Compound	Symmetry	Case	Functional	Remark	Surface energy [J m⁻²]	measured
orthorhombic Ba2Ge (010)	Pnma	film 10.9 angstroms in thickness	DFT-PBE	-	0.41	-
D022 Al3Ti (100)	-	film 5.7 angstroms in thickness	DFT (LDA)	doubtful: it includes the strain energy of another functional's geometry	2.15	-
hexagonal B2Re (10-10)	-	film 7.5 angstroms in thickness	DFT-PBE	doubtful: it includes the strain energy of another functional's geometry	3.42	-
monoclinic P2W (110)	-	film 11.6 angstroms in thickness	DFT-PBE	doubtful: it includes the strain energy of another functional's geometry	1.33	-
CsCl-type MgRh (110)	Pm-3m	film 13.1 angstroms in thickness	revPBE	doubtful: it includes the strain energy of another functional's geometry	1.38	-
rock-salt BiY (110)	-	film 13.2 angstroms in thickness	DFT (r2SCAN)	-	1.02	-
HfSnS4	Imma	(110) surface, 5.1 Å film	DFT-PBE	doubtful: it includes the strain energy of another functional's geometry	0.36	-
NaTl-type CdLi (111)	Fd-3m	film 11.6 angstroms in thickness	DFT-PBE	-	0.60	-
orthorhombic O4SiSn (100)	Pmn21	film 4.4 angstroms in thickness	PET-OMAD-S+D3(BJ) (machine-learned potential)	-	2.12	-
wurtzite GaP (11-20)	-	film 7.7 angstroms in thickness	DFT-PBEsol	-	0.77	GaP (zinc-blende, F-43m): surface energy = 1.9 J/m² ((110) face)
CSnZr2 MAX phase (11-20)	-	film 8.4 angstroms in thickness	DFT (LDA)	doubtful: it includes the strain energy of another functional's geometry	2.20	-
monoclinic Al2CoNi (001)	P21	film 13.7 angstroms in thickness	DFT (LDA)	doubtful: it includes the strain energy of another functional's geometry	2.81	-